Compound; Space group; Case; Functional; Remark; Result
MnSnS4; P2/m, #10; 2D sheet, 1 ML; LDA; -; "density of states within about 0.2 eV of the Fermi level 0.228 states/eV per atom; spin polarisation near the Fermi level 5.24 %; largest spin moment on one atom 2.829 μB"
SrSnF6; Fm-3m, #225; -; HSE06; -; "calculated widest gap near the Fermi level 8.103 eV; calculated gap between filled and empty levels 8.103 eV"
CoTl2GeO6; R3, #146; -; vdW-DF-C09; -; "density of states within about 0.4 eV of the Fermi level 0.385 states/eV per atom; spin polarisation near the Fermi level -89.38 %; largest spin moment on one atom 2.561 μB"
Fe2Co5RuGa8; I4/mmm, #139; -; PBEsol; -; formation energy -0.29 eV per atom
Ti2NbMoSe8; P1, #1; -; LDA; -; density of states within about 0.4 eV of the Fermi level 0.550 states/eV per atom
Sc3ZnAl3Ge2; P31m; Si substituting for Ge, 1 in 6; SCAN+rVV10; doubtful: it includes the strain energy of another functional's geometry; substitution energy 0.14 eV
ordered In0.5Ga0.25Al0.25Sb; P-4m2, #115; neutral vacancy on the antimony sublattice (V_Sb) (next to 2 Ga and 2 In), 32-atom simulation cell, with respect to the elemental phases; PBEsol; doubtful; formation energy 2.13 eV
YAuAgAl; F-43m, #216; -; r2SCAN; -; volume 19.5 Å³ per atom
Cu2O3; Fdd2; (110) surface, 7.5 Å film; CHGNet 0.3.0 (machine-learned potential); -; surface energy 1.84 J/m²
La3Rh2In3; P-62m, #189; (10-10) face, film 6.6 angstroms in thickness; r2SCAN; -; "mean distance to the nearest neighbour 2.816 Å; distance between the film's outermost nuclei 5.280 Å; shortest distance between two atoms 2.620 Å"
W2Ir9Pt; P4/mmm, #123; neutral iridium-on-platinum antisite defect (Ir_Pt), 48-atom simulation cell, with respect to the elemental phases; r2SCAN+SOC; doubtful: it includes the strain energy of another functional's geometry; formation energy 0.22 eV
LaHf2Zn9; R-3m, #166; neutral vacancy on the zinc sublattice (V_Zn) (site 2 of 3), 36-atom simulation cell, with respect to the elemental phases; PET-OMat-S (machine-learned potential); -; formation energy 0.70 eV